DFT results

Formula, Symmetry, Theory, Remark, Alloy formation enthalpy from the C2/m parent compounds Sn3GeO8 and Ti3GeO8 [meV/atom]
GeO8SnTi2, P-1, GGA-PBE, doubtful: it includes the strain energy of another functional's geometry, 26.02
GeO8Sn2Ti, P-1, SCAN, doubtful: it includes the strain energy of another functional's geometry, 11.00